HSE06 predicts that the La$_\text{Zr}$-Nb$_\text{Zr}$ associate in monoclinic O$_{2}$Zr (minimum-energy configuration at every charge state) (remark: the pair may not be bound; the supercell may bias an open shell's anisotropy; not checked against measurements) has a Fermi level above E$_{V}$ at which the stable charge state changes between -1 and -2, for a hydrostatic volume change of -1.5% of 4.751 eV, a Fermi level above E$_{V}$ at which the stable charge state changes between -1 and -2, for a hydrostatic volume change of +1.5% of 4.605 eV, a thermodynamic transition level ε(-1/-2) relative to the valence band maximum under +2% biaxial strain in the (001) plane of 4.506 eV, a defect level E(-1/-2) − E$_{v}$, uniaxially stressed along [100] to -1% strain of 4.724 eV and a defect level E(-1/-2) − E$_{v}$, uniaxially stressed along [100] to +1% strain of 4.615 eV.
PBEsol on HSE06 geometries gives C on Si's site next to interstitial Li in alpha-quartz SiO2 (P3221) (charge 0, spin 1/2, about C1 symmetry, nucleus: Si with 4 O at 1.61 to 1.64 Å, 2.66 Å from the atom with the most spin) a net spin within the atom's Voronoi cell of 0.007 electrons.